HSE06 run on Cr4GaCoS8 (space group #216) finished: calculated least direct gap = 0.80 eV
HSE06 run on Li2CrCO7P (space group #4) finished: calculated least direct gap = 5.22 eV
HSE06 run on C19H16N2O2S (space group #2) finished: calculated least direct gap = 2.87 eV, calculated band gap with spin-orbit coupling = 2.86 eV
HSE06 run on Tl2GeAs2S6 (space group P-3) finished: calculated least direct gap = 1.47 eV, calculated band gap with spin-orbit coupling = 1.30 eV, calculated least direct gap with spin-orbit coupling = 1.45 eV
HSE06 run on Hg5O4Cl2 (space group Ibam) finished: calculated least direct gap = 1.53 eV, calculated band gap with spin-orbit coupling = 1.39 eV, calculated least direct gap with spin-orbit coupling = 1.50 eV
HSE06 run on LaZrSbO6 (space group P-31c) finished: calculated least direct gap = 5.48 eV, calculated band gap with spin-orbit coupling = 5.39 eV, calculated least direct gap with spin-orbit coupling = 5.47 eV
HSE06 run on La2GeO4(CO3) (space group P-1) finished: calculated least direct gap = 6.18 eV, calculated band gap with spin-orbit coupling = 6.17 eV
HSE06 run on PbInCrCl6 (space group P312) finished: calculated least direct gap = 2.46 eV, calculated band gap with spin-orbit coupling = 2.30 eV
HSE06 run on Ni2AgS3 (space group #164) finished: calculated least direct gap = 0.56 eV, calculated band gap with spin-orbit coupling = 0.28 eV, calculated least direct gap with spin-orbit coupling = 0.56 eV
HSE06 run on OsTl2K2O6 (space group #12) finished: calculated least direct gap = 1.02 eV, calculated band gap with spin-orbit coupling = 0.83 eV, calculated least direct gap with spin-orbit coupling = 0.90 eV
HSE06 run on W2MnYO8 (space group #1) finished: calculated least direct gap = 1.75 eV
HSE06 run on MnAg2P2S6 (space group #15) finished: calculated least direct gap = 3.28 eV